ωB97M-V//r2SCAN+rVV10 run on SiH3(NMe2) adsorbed on bare Si(100), with buckled dimers (p(2×2)), molecularly adsorbed at 0.85 per nm² (remark: the same calculation in r2SCAN+rVV10 missed its lab check; at best metastable, as a reacted form is lower in r2SCAN+rVV10) finished: adsorption energy (negative if bound) = -1.93 eV